Computed values

formula & space group & theory & remark & net spin moment [μ_B/atom] \\
\hline
Fe6CoGe & I4/mmm & DFT (r2SCAN) & - & 2.2 \\
K₂S₂O₆ & P321, trigonal & DFT (r2SCAN) & - & 0.0 \\
Ba₃(BO₃)As & P6₃/mmc, hexagonal & r²SCAN+rVV10 & - & 0.0 \\
Ba₈Co₇O₂₁ & Cc, monoclinic & r²SCAN+U & the magnetic order is undecided & 0.0 \\
LiBaPb₁₁ & C2/m, monoclinic & r²SCAN+rVV10 & - & 0.0 \\
MnPd₃ & P4/mmm, tetragonal & DFT (r2SCAN) & - & 0.0 \\
BiInO2 & Imma & r²SCAN+rVV10 & - & 0.0 \\
spinel CdRh₂O₄ & - & DFT (r2SCAN) & - & 0.0 \\
Nd4V5Si4O22 & P-1 & r²SCAN+U & 4f moments left out; the magnetic order is undecided & 0.3 \\
BiCuO₂ & P2₁/m, monoclinic & r²SCAN+rVV10 & - & 0.0 \\
Ag₃BiSe₄ & C2/m, monoclinic & r²SCAN+rVV10 & - & 0.0 \\
Ag16BiAl15Se8S24 & P1 & hybrid DFT (HSE06) & - & 0.0 \\
Sr7Ti12SnO32 & Cm & hybrid DFT (HSE06) & - & 0.0 \\
Ca₃ZnZr₄(AsO₄)₈ & I4̄2m, tetragonal & B3LYP & - & 0.0 \\
Y₇MoNi₈Bi₈ & F4̄3m, cubic & HSEsol & - & 0.1 \\
Nb₃Se₂ & I4/mmm, tetragonal & r²SCAN+rVV10 & - & 0.0 \\